| Formula | Functional | Remark | Result |
|---|---|---|---|
| Fd-3m Mg2GeO4(111) on P-3m1 Mg3Nb6O11(0001) | r2SCAN+rVV10 | - | separation work 3.26 J m⁻²; shortest distance across the interface 1.92 Å; dipole potential step across the interface -0.190 eV |
| Pnma LaLuO3(001) on F-43m SiC(110) | r2SCAN+rVV10 | - | separation work 2.46 J m⁻²; shortest distance across the interface 1.65 Å; dipole potential step across the interface -2.62 eV |
| CaMg2Bi2(0001) grown on CaAgP(10-10) | r2SCAN+rVV10 | - | separation work 1.34 J m⁻²; shortest distance across the interface 2.55 Å; dipole potential step across the interface -0.211 eV |
| LiCl(100) grown on ZnO(10-10) | r2SCAN+rVV10 | - | separation work 0.700 J m⁻²; shortest distance across the interface 1.91 Å; dipole potential step across the interface -0.253 eV |
| As2O5(101) grown on ZnTiO3(0001) | r2SCAN+rVV10 | - | separation work 1.12 J m⁻²; shortest distance across the interface 1.81 Å; dipole potential step across the interface 1.60 eV |
| CuAu(101) in contact with AlF3(10−10) | r2SCAN+rVV10 | this method failed a lab check: a work of adhesion's change between two substrates | ideal work of separation (W_sep) 0.270 J m⁻²; min(W_sep, 2γ_metal) 0.266 J m⁻²; contact angle 144 deg |
| Sn(110) grown on NbGe2(0001) | r2SCAN+rVV10 | - | separation work 1.95 J m⁻²; shortest distance across the interface 2.71 Å; work function of the film minus that of the substrate 0.0879 eV |
| Al(110) grown on PtCoO2(01-12), coincidence cell 3 | r2SCAN+rVV10 | - | separation work 2.78 J m⁻²; shortest distance across the interface 1.83 Å; work function of the film minus that of the substrate -0.848 eV |
| Ti3AlN(111) grown on YAlO3(110), coincidence cell 2 | r2SCAN+rVV10 | this method failed a lab check: work of separation | separation work 2.06 J m⁻² |
| SrBi2O4(100) grown on LiF(100) | r2SCAN+rVV10 | - | separation work 0.244 J m⁻²; shortest distance across the interface 2.35 Å; dipole potential step across the interface -0.0963 eV |
| I4/m Ti5Se4(110) on Pm-3m ZrRu(110) | r2SCAN+rVV10 | - | separation work 2.04 J m⁻²; shortest distance across the interface 2.43 Å; work function of the film minus that of the substrate -0.649 eV |
| CuTe(001) grown on PdSb2(100) | r2SCAN+rVV10 | - | separation work 0.335 J m⁻²; shortest distance across the interface 3.18 Å; work function of the film minus that of the substrate 0.0342 eV |
| Ga2Te5(100) grown on CaMg2Sb2(0001) | r2SCAN+rVV10 | - | separation work 0.346 J m⁻²; shortest distance across the interface 2.89 Å; dipole potential step across the interface 0.539 eV |
| PtSn2(111) grown on ThCu2P2(0001) | r2SCAN+rVV10 | this method failed a lab check: work of separation | separation work 0.955 J m⁻² |
| Al(100) grown on BeAl2O4(100) | r2SCAN+rVV10 | this method failed a lab check: work of separation | separation work 1.70 J m⁻² |
| Ag(100) grown on Mg2SiO4(100) | r2SCAN+rVV10 | this method failed a lab check: work of separation | separation work 0.843 J m⁻² |
| TiW(100) [bcc (100)] grown on SrTl(100) | r2SCAN+rVV10 | - | separation work 2.33 J m⁻²; shortest distance across the interface 2.80 Å; work function of the film minus that of the substrate -0.133 eV |
| Pt(110) grown on TlBiTe2(0001) | r2SCAN+rVV10 | this method failed a lab check: work of separation | separation work 1.91 J m⁻² |
| CuCl(100) grown on monoclinic BiVO4(010) | r2SCAN+rVV10 | - | separation work 0.638 J m⁻²; shortest distance across the interface 1.97 Å; dipole potential step across the interface -0.205 eV |
| Ba3As2O8(0001) grown on Ta3N5(110) | r2SCAN+rVV10 | - | separation work 0.884 J m⁻²; shortest distance across the interface 2.16 Å; dipole potential step across the interface -3.41 eV |
| Cr(110) in contact with Hf-terminated SrHfO3(010) | r2SCAN+rVV10 | this method failed a lab check: a work of adhesion's change between two substrates | ideal work of separation (W_sep) 1.70 J m⁻²; min(W_sep, 2γ_metal) 1.70 J m⁻²; contact angle 117 deg |
| P63/mmc Ti2AlC(0001) on I-42d MgGeAs2(100) | r2SCAN+rVV10 | this method failed a lab check: work of separation | separation work 3.35 J m⁻² |
| LiZn(100) grown on SiSe2(010) | r2SCAN+rVV10 | this method failed a lab check: work of separation | separation work 0.406 J m⁻² |
| Nb3Ge(100) grown on Nb3Sn(100) | r2SCAN+rVV10 | - | separation work 4.83 J m⁻²; shortest distance across the interface 2.53 Å; work function of the film minus that of the substrate 0.356 eV |
| Rb2S3(010) grown on Cu2ZnSnS4(100), coincidence cell 2 | r2SCAN+rVV10 | - | separation work 0.639 J m⁻²; shortest distance across the interface 2.07 Å; dipole potential step across the interface -1.13 eV |
| Au(111) grown on K2S3(010) | r2SCAN+rVV10 | this method failed a lab check: work of separation | separation work 0.654 J m⁻² |
| Ba3P2O8(0001) grown on WS2(0001) | r2SCAN+rVV10 | - | separation work 0.331 J m⁻²; shortest distance across the interface 3.50 Å; dipole potential step across the interface -0.530 eV |
| TiCoSb(110) grown on cubic CdS(110) | r2SCAN+rVV10 | - | separation work 1.94 J m⁻²; shortest distance across the interface 2.25 Å; dipole potential step across the interface -0.493 eV |
| BaSiN2(010) grown on Rb2PtS2(001) | r2SCAN+rVV10 | - | separation work 0.809 J m⁻²; shortest distance across the interface 2.84 Å; dipole potential step across the interface 0.447 eV |
| I-42d ZnSnP2(100) on Fm-3m NaCl(100) | r2SCAN+rVV10 | - | separation work 0.212 J m⁻²; shortest distance across the interface 2.91 Å; dipole potential step across the interface 0.0999 eV |
| Cd(0001) grown on cubic HfO2(111) | r2SCAN+rVV10 | this method failed a lab check: work of separation | separation work 0.458 J m⁻² |
| I-42d ZnGeAs2(110) on P4mm BaTiO3(110) | r2SCAN+rVV10 | - | separation work 1.09 J m⁻²; shortest distance across the interface 1.87 Å; dipole potential step across the interface 1.65 eV |